Formula, Space group, System, Functional, Remark, Result
La4Rh3, "I-43d, no. 220", DFT-r2SCAN optimised crystal structure, PBEsol, -, product ρλ of resistivity and mean free path (constant mean free path) 24.7 ×10⁻¹⁶ Ω m²
rock-salt LuS, "Fm-3m, no. 225", DFT-r2SCAN optimised crystal structure, PBEsol + Boltzmann transport with a constant mean free path, not checked against measurements, "transverse orbital magnetoresistance Δρ/ρ (averaged over three axes, with field times mean free path at 100 T nm) 0.59 %; transverse orbital magnetoresistance Δρ/ρ (averaged over three axes, with field times mean free path at 1000 T nm) 11 %; longitudinal orbital magnetoresistance Δρ/ρ (averaged over three axes, with field times mean free path at 100 T nm) 0.26 %; longitudinal orbital magnetoresistance Δρ/ρ (averaged over three axes, with field times mean free path at 1000 T nm) 2.4 %"